DFT results

According to r²SCAN with semicore states, an O atom (bonded to 1 In, 1 Ga and 1 Zn at 1.89 to 2.04 Å) in low-density non-crystalline InGaZnO4 (mass density 4.75 g/cm³) (non-defective cell, melt-quench realization 7) (remark: such values missed their lab check; a learned potential made the glass; the sign means little, as η is near 1) has a quadrupole coupling C_Q of ¹⁷O of -3.84 MHz.